Computed values

When Tl3U2VSe6 [C2/m] is calculated with r2SCAN+rVV10, the absolute difference between majority- and minority-spin VBM energies is 0.99 eV and the CBM offset between the two spin channels is 0.49 eV.
When C32H26CrN6S8 [P-1] is calculated with r2SCAN+rVV10, the absolute difference between majority- and minority-spin VBM energies is 0.70 eV and the CBM offset between the two spin channels is 0.97 eV.
When C6H18O6OsP3S6 [C2/c] is calculated with r2SCAN+rVV10, the absolute difference between majority- and minority-spin VBM energies is 0.25 eV and the CBM offset between the two spin channels is 1.80 eV.
We ran r²SCAN on K4PaO5 [P-1] and found that its absolute difference between majority- and minority-spin VBM energies is 0.16 eV and its CBM offset between the two spin channels is 3.63 eV.
We ran r²SCAN on SrIrF6·2H2O [P2_1/c] and found that its absolute difference between majority- and minority-spin VBM energies is 0.26 eV and its CBM offset between the two spin channels is 2.54 eV.
We ran r2SCAN+U on CsTlNpF6 [P312] and found that its absolute difference between majority- and minority-spin VBM energies is 1.56 eV and its CBM offset between the two spin channels is 0.24 eV.
We ran r2SCAN+rVV10 on Na3Sr2EuBiP2 [Amm2] and found that its absolute difference between majority- and minority-spin VBM energies is 0.76 eV and its CBM offset between the two spin channels is 0.27 eV.
When Ba2MnSbO6 [I4/mmm] is calculated with r2SCAN+U, the absolute difference between majority- and minority-spin VBM energies is 0.46 eV and the CBM offset between the two spin channels is 1.73 eV.
We ran r2SCAN+U on CsCaUI6 [P-31c] and found that its absolute difference between majority- and minority-spin VBM energies is 1.59 eV and its CBM offset between the two spin channels is 0.54 eV.
When Co3Mn2Cr3O16 [Cm] is calculated with r2SCAN+U, the absolute difference between majority- and minority-spin VBM energies is 0.62 eV and the CBM offset between the two spin channels is 0.45 eV.
We ran r2SCAN+U on sodium vanadium jarosite (NaV3(SO4)2(OH)6) and found that its absolute difference between majority- and minority-spin VBM energies is 1.97 eV and its CBM offset between the two spin channels is 1.34 eV.
We ran r²SCAN on Tl2HgNp3O12 [C2/m] and found that its absolute difference between majority- and minority-spin VBM energies is 0.36 eV and its CBM offset between the two spin channels is 0.01 eV.